First-principles data

When AlTc₂ [#139] (-1.5% uniaxial strain along [001]) is calculated with PET-OMAD-S (machine-learned potential) (remark: without LO-TO splitting), the top zone-centre optical mode is 356 cm⁻¹.
When GaB₅N₅As [#156] is calculated with GFN1-xTB (tight binding), the density of states within about 0.4 eV of the Fermi energy is 0.346 states/eV per atom.
We ran PET-MAD-S 1.6 (machine-learned potential) on HgCdSe₂ [#156] (-4.5% biaxial strain in the (11-20) plane) and found that its atomic volume is 28 Å³/atom.
We ran vdW-DF-cx on VSSe [P-6m2] (spins ferromagnetic) and found that its density of states within about 0.2 eV of the Fermi energy is 0.583 states/eV per atom, its spin polarization ratio near the Fermi energy is -22.21 % and its maximum spin magnetic moment on a single atom is 0.729 μ_B.